First-principles data

Within HSEsol, YbNi2As2 (space group I4/mmm) is found to have a density of states within about 0.4 eV of the Fermi level of 0.365 states/eV per atom. GaAlN2 (space group P3m1) (2 + 2 superlattice) was studied in HSE06, where its shear modulus (Hill average) equals 123.7 GPa, its Young's modulus (Hill average) equals 309.1 GPa, its Poisson's ratio (Hill average) equals 0.249, its Vickers hardness (empirical estimate) equals 18.68 GPa, its longitudinal speed of sound in a polycrystal equals 8.819 km/s and its transverse speed of sound in a polycrystal equals 5.097 km/s. Within v2-sregTM, Pt3Fe3NbTi (space group Pmmm) (2 + 2 superlattice) (remark: doubtful) is found to have a density of states within about 0.4 eV of the Fermi level of 0.581 states/eV per atom, a spin polarisation near the Fermi level of -64.80 % and a largest spin moment on one atom of 2.548 μB. Within HSE06, MgIrRuCoC (space group Pmmm) (3 + 3 superlattice) (remark: doubtful: it includes the strain energy of another functional's geometry) is found to have a formation energy of 0.01 eV per atom. Within HSE06, NaCuMnTeSe (space group P3m1) (2 + 2 superlattice) is found to have a volume of 23.9 Å³ per atom. Within PBEsol, BiAg2Ba2Sb (space group P-6m2) (1 + 1 superlattice) is found to have a formation energy of -0.73 eV per atom. Within HSE12s, HgCdSe2 (space group P4/mmm) (1 + 1 superlattice) is found to have a calculated band gap of 0.00 eV. Within HSE06, Ir2SiGeP2 (space group Pm) (2 + 2 superlattice) is found to have a calculated band gap of 0.48 eV.